## HfCp(NMe2)3 adsorbed on bare β-Ga2O3(010), molecular adsorption, coverage 0.73 nm⁻²
r²SCAN+rVV10 results
remark: partly dissociated, with a bond stretched by over 18%; the surface is metastable, as it has a lower form; a bond of the surface opens
deformation energy of the adsorbate: 5.54 eV